We ran r2SCAN+rVV10 on a random alloy of Cd0.625Sn0.375Se [P63mc] (remark: The cell didn't keep the structure that is given, since its atoms moved up to 2.0 Å from their sites and it was strained by 6%, so its values are those of a distorted form) and found that its ΔE_mix is 20.0 meV/atom, its regular solution parameter Ω is 0.171 eV per shared site, its density ρ is 5.56 g/cm3 and its excess volume relative to Vegard's law is -4.4 %. When a random alloy of SnS1.487O0.513 [P-3m1, #164] is calculated with r2SCAN+rVV10, the ΔE_mix is 47.4 meV/atom, the regular solution parameter Ω is 0.373 eV per shared site, the density ρ is 4.46 g/cm3 and the excess volume relative to Vegard's law is 7.2 %.